Compound	Symmetry	System	Method	Calculated band gap [eV]
LiTaF6	Fm-3m	on the lattice of LiVF6	hybrid DFT (HSE06)	8.52